Calculated properties

[r2SCAN meta-GGA] Ca4NaAs3 (P1, no. 1): crystal density = 3.08 g cm⁻³, energy relative to competing phases = 27 meV atom⁻¹, cohesive energy = 3.48 eV/atom
[HSE06 hybrid DFT] PdCsF3 (P63/mmc, no. 194): calculated band gap = 3.75 eV
[r2SCAN meta-GGA] HfRh2B2 (Cc): cell volume per atom = 11.8 Å³/atom
[r2SCAN meta-GGA] Sc6BeSbP (P-6): maximum on-site magnetic moment = 0.59 μ_B, magnetization = 0.38 T, Fermi-level spin polarization magnitude = 47 %, energy of the lowest non-ferromagnetic order relative to the ferromagnetic state = 24 meV per magnetic atom
[r2SCANh] PtRaO3 (P63mc, no. 186): cell volume per atom = 16.3 Å³/atom
[r2SCAN meta-GGA] OsCrSr2O5 (I4mm, no. 107): net spin moment = 0.00 μ_B/atom
[r2SCAN meta-GGA] OsYbB2 (Pnma, no. 62): net spin moment = 0.00 μ_B/atom
[r2SCAN meta-GGA] BaMg3ThN4 (R-3m): enthalpy of formation = -1.01 eV/atom